Computed values

At the ωB97M-V//r²SCAN+rVV10 level, the reaction ScBr3* → Sc vacancy + ScBr3(g) at a top Sc atom (originally bonded to 6 F) on ScF3(100) surface at a six-coordinate site (1.62 nm² surface cell) (remark: not checked against measurements; a state may be metastable; includes a rearrangement of the surface; the vacancy's form may be peculiar to r2SCAN+rVV10) shows an E_des of the etch product of 4.38 eV.